First-principles data

KBr3 (Pbca); DD-r2SCANH with spin-orbit coupling; calculated energy gap: 4.27 eV
CuAu-type InMg; DFT-r2SCAN; calculated energy gap: 0.00 eV
pyrite-type RuS2 (Pa-3); DD-r2SCANH with spin-orbit coupling; calculated energy gap: 1.31 eV [experimental value: band gap = 1.4 eV]
rubidium bismuth hydride Rb<sub>2</sub>BiH (#62); G0W0 with spin-orbit coupling; calculated energy gap: 1.71 eV